First-principles data

Crystal  Space group  System  Theory  Result
ScMnGa5  P4/mmm  -  r2SCAN meta-GGA  nearest neighbours (Mn–Ga) 2.50 Å; nearest neighbours (Ga–Ga) 2.72 Å; nearest neighbours (Sc–Ga) 2.89 Å
AuMo6Se6  C2/m  -  r2SCAN+rVV10  interband ε2 (3 eV) 16; interband ε2 (5 eV) 12
BNH2Br2  Cmc2_1  -  r2SCAN+rVV10  electron mass (along c) 0.62 m_e; electron mass (along a) 1.1 m_e; electron mass (along b) 1.2 m_e
FeSi2 (iron disilicide)  C2/m  -  r2SCAN meta-GGA  reflectance (450 nm) 48 %; reflectance (550 nm) 48 %; reflectance (633 nm) 47 %; reflectance (650 nm) 47 %
C8H7O9Tb  P-1  -  r2SCAN+rVV10  electrons per atom (filled shells, Tb 5d) 1.2; band centre from the valence band top (filled shells, Tb 5d) -4.08 eV; electrons per atom (filled shells, H 1s) 0.5; band centre from the valence band top (filled shells, H 1s) -5.49 eV; electrons per atom (filled shells, C 2p) 2.2; band centre from the valence band top (filled shells, C 2p) -4.80 eV
ScPtAg2  I4/mmm  -  r2SCAN meta-GGA  colour CIELAB (L*) 76; colour CIELAB (a*) 2; colour CIELAB (b*) 0.00; colour CIELAB (C*) 2
Ti5Sn3N  P6_3/mcm  -  r2SCAN meta-GGA  plasma frequency 2.23 eV; rms Fermi velocity 2.13 ×10⁵ m/s; resistivity times mean free path 22.4 ×10⁻¹⁶ Ω m²; lowest plasma frequency 1.87 eV; highest plasma frequency 2.82 eV; resistivity times mean free path along best axis 15.0 ×10⁻¹⁶ Ω m²
Na3Sr3Sb2P  P-62m  121Sb Mössbauer spectrum  r2SCAN+rVV10  isomer shift against InSb (Sb) 1.53 mm/s; quadrupole coupling (Sb) 1.34 mm/s; field gradient Vzz (Sb) -3.07 ×10²¹ V/m²; field gradient's asymmetry (Sb) 0.00
CuHgH2F8  P-1  -  r2SCAN+rVV10  nearest neighbours (H–F) 0.96 Å; nearest neighbours (Cu–F) 1.75 Å; nearest neighbours (Hg–F) 2.09 Å
La2Ir4CuP3  P-4m2  -  r2SCAN meta-GGA  shear modulus 78.5 GPa; Young's modulus 207 GPa; Poisson ratio 0.32; density 11.8 g/cm³; hydrostatic bulk modulus 187 GPa; universal anisotropy index 0.10
Pu2CS  R-3m  -  r2SCAN meta-GGA  largest spin moment within a sphere 4.34 μB
CaY2Mg6  P6/mmm  -  r2SCAN meta-GGA  magnetisation 0.033 T; spin polarisation at Fermi level 1 %
Sc3Rh2Al  P4/mmm  -  r2SCAN meta-GGA  bulk modulus 116 GPa
Sr2PdPt  Fm-3m  -  r2SCAN meta-GGA  unscreened plasma energy of free electrons 2.05 eV; lowest plasmon 10.15 eV; plasmonic quality −ε1/ε2 at 633 nm 0.48; sunlight absorbed by an opaque piece 42 %; daylight through a 10 nm film 32 %; mean interband ε2 from 800 to 2500 nm 35
Cr8Mn  I4/mmm  -  r2SCAN meta-GGA  log moment slope with log volume 1.72; hydrostatic bulk modulus 81.5 GPa
KAgFe2Br8  P-3  -  HSE06 hybrid DFT  calculated least direct gap 2.43 eV